Simulation summary

formula	symmetry	system	functional	remark	result
cubic ruthenium monoaluminide	Pm-3m	compressive loading in the [100] direction, uniaxial stress state	DFT (PBEsol)	-	true compressive stress at 0.8% compression 1.88 GPa; true compressive stress at 2% compression 4.87 GPa; true compressive stress at 4% compression 10.4 GPa; true compressive stress at 6% compression 17.1 GPa; true compressive stress at 8% compression 25.2 GPa; true compressive stress at 10% compression 34.7 GPa
ZrF4 + SiH2 → Zr(SiH2F)F3 (insertion, gas phase)	-	-	transition-state theory with Eckart tunneling on ωB97M-V//ωB97X-D3(BJ)	this method missed its lab check on rates; in ωB97M-V at 300 °C it's limited by collisions, so only an upper bound; overstated, as the saddle lies below the reactants; may be far slower at low pressure	log10 of the per-collision reaction probability at 100 °C in the high-pressure limit 0.0; log10 of the per-collision reaction probability at 200 °C in the high-pressure limit 0.0; log10 of the per-collision reaction probability at 300 °C in the high-pressure limit 0.0; log10 of the per-collision reaction probability at 400 °C in the high-pressure limit 0.0
aqueous cleavage of the Ga-N bond of [Ga(OH)3-NH2]⁻ (a cluster model of GaN in an alkali) by HF with H3O⁺	-	3 additional explicit water molecules, 1 M preassociated etchant, incoming ligand binds to the metal first	PBE0-D3(BJ)/SMD//B3LYP-D4	this method missed its lab check; the metal has fewer neighbors than in many solids, so may react far more easily than its film; the metal may hold too few waters; ωB97M-V's barriers on metals are below measured ones	Gibbs free energy barrier at 25 °C (largest rise from the reactants or any preceding minimum) 39.5 kJ mol⁻¹; log10(k_Eyring/s⁻¹) per bond at 25 °C with 1 mol/L pre-associated etchant 5.9
monolayer H-terminated Si(110) (one H per top Si atom) after uptake of a further 3.2 H atoms per nm²	-	removal of one surface atom as SiH4(g), periodic surface cell, 1.25 nm² in area	RPBE//r2SCAN+rVV10	not checked against measurements; a rebuilt layer, which a real surface needn't reach; an upper bound	removal energy of the most easily removed site found, with surface species providing any ligands 0.96 eV